DFT results

r2SCAN+rVV10 run on bilayer of WSSe (Se-W-S from the bottom) on MoSe2 sliding from AbA BaB to AbA CbC stacking, registry given bottom first, anions in caps, strained to a shared lattice constant a (remark: not checked against measurements) finished: lattice constant = 3.267 Å, biaxial strain of the MoSe2 layer = -1.07 %, biaxial strain of the WSSe (Se-W-S from the bottom) layer = 0.93 %, magnitude of the electrostatic potential step across a lone WSSe layer on this lattice = 0.707 V, change in the electrostatic potential step (vacuum above minus below) = 4.1 mV, switchable 2D polarization (half the magnitude of the change in the vertical dipole per area) = 0.018 pC/m